Task: estimate the PBEsol result for a neutral Co antisite on the Ti site in Co<sub>4</sub>Ir<sub>2</sub>TaTi in Pmm2, No. 25 (supercell size: 32 atoms, reference: pure elements).
Answer: formation energy 2.79 eV

Q: What does PBEsol give for the neutral Ti self-interstitial in Al<sub>7</sub>Ti in C2/m, No. 12 (supercell of 32 atoms)?
A: The density of states within about 0.4 eV of the Fermi level is 0.506 states/eV per atom.

Task: estimate the r2SCAN result for CuMg<sub>2</sub>As<sub>2</sub>O<sub>8</sub> in P-1, No. 2.
Answer: formation energy -1.86 eV per atom

Task: estimate the SG4 result for a neutral Ta vacancy in GaCuTa<sub>4</sub> in I422, No. 97 (supercell size: 24 atoms, reference: pure elements) (remark: doubtful: it includes the strain energy of another functional's geometry).
Answer: formation energy 3.85 eV